DFT results

PBEsol gives HfZrBSi [P4/mmm] a DOS near EF (about ±0.2 eV) of 0.387 states/eV per atom, an average Fermi velocity of 6.765 10⁵ m/s, a modulus of rigidity (Hill average) of 72.57 GPa, a Hill-averaged Young's modulus of 186.1 GPa, a stiffness matrix element C11 of 233.6 GPa and a stiffness matrix element C12 of 153.6 GPa.

revPBE predicts that L12 NbIr3 (using the HfIr3 cell parameters) has a DOS near EF (about ±0.2 eV) of 0.435 states/eV per atom and an average Fermi velocity of 5.664 10⁵ m/s.

PBE gives TaMoCO [P3m1] a DOS near EF (about ±0.2 eV) of 0.518 states/eV per atom and an average Fermi velocity of 3.810 10⁵ m/s.

r2SCAN gives Nb2Hf2C3 [I4/mmm] a DOS near EF (about ±0.2 eV) of 0.589 states/eV per atom, a modulus of rigidity (Hill average) of 128.7 GPa, a Hill-averaged Young's modulus of 326.1 GPa, a stiffness matrix element C11 of 401.4 GPa, a stiffness matrix element C12 of 171.7 GPa and a stiffness matrix element C13 of 124.5 GPa.

RPBE predicts that fluorite-type AuIn2 (+3% (111) biaxial strain, out-of-plane dimension fixed) has a DOS near EF (about ±0.2 eV) of 0.393 states/eV per atom, an average Fermi velocity of 10.89 10⁵ m/s and an average of the two in-plane principal stresses (tension taken as positive) of 2.479 GPa.

LDA gives B2 YZn a DOS near EF (about ±0.2 eV) of 1.162 states/eV per atom and an average Fermi velocity of 2.784 10⁵ m/s.

PBE predicts that dihafnium silicide [I4/mcm] (using the Ta2Si cell parameters) has a DOS near EF (about ±0.2 eV) of 0.402 states/eV per atom.

r2SCAN predicts that WVC2 [P-6m2] has a DOS near EF (about ±0.2 eV) of 0.635 states/eV per atom, an average Fermi velocity of 2.654 10⁵ m/s, a modulus of rigidity (Hill average) of 200.1 GPa, a Hill-averaged Young's modulus of 502.5 GPa, a stiffness matrix element C11 of 597.4 GPa and a stiffness matrix element C12 of 212.8 GPa.